DFT results

When triclinic BC2Sc2W2 (#1) ((001) plane strained biaxially by +0.8%) is calculated with r2SCAN meta-GGA, the calculated electronic band gap is 0.00 eV.

We ran WC on tetragonal Li3PO4 (lithium orthophosphate) (#121) and found that its average electron effective mass is 0.62 m_e.

When tetragonal NbRh8 (#139) is calculated with r2SCAN meta-GGA, the volume is 14.1 Å³/atom.

When monoclinic Sr2FeNbO6 (strontium iron niobate) (#12) is calculated with HSE06 hybrid DFT (remark: not the ground state), the maximum spin magnetic moment on a single atom is 4.182 μB.

We ran SevenNet-l3i5 (machine-learned potential) on Mg8Si3GeO16 (Pm) and found that its volume is 10.9 Å³/atom.

We ran PBEsol+DMFT on trigonal Co2Ga2Se5 (#164) (at 3 GPa) and found that its calculated electronic band gap is 0.00 eV.

We ran HSE06 hybrid DFT on orthorhombic B6CaCrV (#44) ((001) plane strained biaxially by +0.8%) and found that its calculated electronic band gap is 0.00 eV.

When tetragonal B2GaInN4 (#121) is calculated with DFT (PBEsol) (remark: without LO-TO splitting), the highest optical phonon frequency at Γ is 897 cm^-1.

We ran vdW-DF-cx on hexagonal Cu4PtSr (#187) and found that its average DOS within approximately ±0.2 eV of the Fermi level is 0.270 states/eV per atom.

When triclinic SeTeZr (#1) (P1 chemical order, 58% hetero-pairs) is calculated with r2SCAN meta-GGA (remark: doubtful: it includes the strain energy of another functional's geometry), the E_f is -1.18 eV per atom.

When ScBr2I (P63/mmc) is calculated with DFT (PBEsol), the average DOS within approximately ±0.2 eV of the Fermi level is 0.670 states/eV per atom.

We ran PET-MAD-S 1.6 (machine-learned potential) on hexagonal CsO2Y (#194) (at 10 GPa) and found that its C44 is 35.01 GPa, its νH is 0.305, its isotropic aggregate VP is 5.579 km/s, its transverse wave speed cT in a polycrystalline solid is 2.957 km/s and its Debye temperature derived from elastic moduli is 384.7 K.

When orthorhombic CoO4V (#65) ((100) plane strained biaxially by +2%) is calculated with r2SCAN meta-GGA (remark: doubtful), the E(ε) − E(0) is 13.27 meV/atom.

We ran HSE06 hybrid DFT on La3Ag3Sb4 (I-43d) (on the lattice of La3Au3Sb4) and found that its calculated electronic band gap is 0.82 eV.

When cubic F3GaNb (#221) is calculated with PET-MAD-S 1.6 (machine-learned potential), the E_f is -1.81 eV per atom.

We ran DFT (PBEsol) on RuCoCuAl (P4mm) (+2.25% shear strain between [001] and [110]) and found that its average nearest-neighbour interatomic distance is 2.449 Å, its shortest center-to-vertex distance in the Al coordination polyhedron is 2.440 Å and its longest Al bond length in the first coordination shell is 3.004 Å.

When monoclinic Mg5MnS6 (#12) is calculated with TASK, the net magnetization is 0.42 μB/atom.

When LiNbO3-type zinc tin trioxide (#161) (ε = +3.6% along [1-100], all other strain components zero) is calculated with HSE06 hybrid DFT, the average nearest-neighbour interatomic distance is 2.030 Å, the shortest center-to-vertex distance in the Sn coordination polyhedron is 2.045 Å and the longest Sn bond length in the first coordination shell is 2.139 Å.

We ran MN15-L on A15 Cr3Pt (#223) (at 10 GPa) and found that its calculated electronic band gap is 0.00 eV.

When Re3Fe7Ni2Pd2 (P4mm) is calculated with SevenNet-0 (machine-learned potential) (remark: doubtful: it relaxed to a cell whose proportions differ from the given one's by over 8%), the K0 is 204 GPa.

When Cr3Pd (Pm-3n) is calculated with PET-OMat-S (machine-learned potential), the volume is 13.3 Å³/atom.

When hexagonal B4C4La (#187) ((0001) plane strained biaxially by -1.2%) is calculated with PET-MAD-S 1.6 (machine-learned potential), the E(ε) − E(0) is 5.832 meV/atom and the mean in-plane stress σ∥ (positive = tensile) is -6.149 GPa.

We ran HSE06 hybrid DFT on tetragonal HfTi4W5 (#123) and found that its calculated electronic band gap is 0.00 eV.

When tetragonal Ge2Mg (#136) is calculated with r2SCAN+rVV10, the volume is 25.1 Å³/atom.

When monoclinic Nb2Se6Sn (#12) is calculated with r2SCAN+rVV10, the average DOS within approximately ±0.2 eV of the Fermi level is 0.476 states/eV per atom.

When hexagonal In3Sn (#194) is calculated with r2SCAN meta-GGA, the E_f is 0.07 eV per atom.

When TiPt7 (I4/mmm) is calculated with r2SCAN meta-GGA, the volume is 15.2 Å³/atom.

When tetragonal Hf3Sn2 (#127) is calculated with optB86b-vdW, the average DOS within approximately ±0.2 eV of the Fermi level is 0.739 states/eV per atom.

When C17H10N5O8Te4 (P-1) is calculated with optB86b-vdW, the calculated electronic band gap is 0.76 eV.

We ran PET-OMat-S (machine-learned potential) on tetragonal Co3Cr2 (#139) (at 5 GPa) and found that its volume is 10.5 Å³/atom.

When rhombohedral Al2B2P3Sb (#160) is calculated with HSE06 hybrid DFT (remark: doubtful: it includes the strain energy of another functional's geometry), the E_f is -0.23 eV per atom.

When trigonal Pt2RhRu5 (#156) is calculated with DFT (PBEsol), the volume is 13.8 Å³/atom.